* orthorhombic ZrTaV6 in Amm2, No. 38, same cell size and shape as ZrTaNb6: HSE06 (remark: doubtful: a control may not isolate what it is meant to, or may not be quite as described) density of states within about 0.2 eV of the Fermi level 0.707 states/eV per atom